We ran r2SCAN+U on Sr$_2$FeTaO$_6$ (space group P2$_1$/c, monoclinic) (at 300 kelvin) and found that its median free path (heat carriers) is 4.0 nm, its median speed (heat carriers) is 2.5 km/s and its median lifetime (heat carriers) is 2.2 ps.

We ran r2SCAN + SOC on holes in CaRh2O4 (space group Pnma) (remark: The undoped crystal's own electrons and holes change the coefficient by 10 μV/K or more up to 10¹⁹ per cm³ at 900 K, and the second set's often at heavier doping and lower temperature too. Those values, of which some even have their sign reversed, hang on the gap, and on giving electrons and holes the same relaxation time. r2SCAN usually makes a gap too narrow. HSE06 gives these bands a gap of 2.76 eV; The holes are so heavy that they may hop rather than move in bands, which the calculation assumes) and found that its highest power factor over relaxation time (300 K) is 8.0 ×10¹⁰ W/(m K² s), its highest power factor over relaxation time (600 K) is 10 ×10¹⁰ W/(m K² s) and its highest power factor over relaxation time (900 K) is 9.0 ×10¹⁰ W/(m K² s).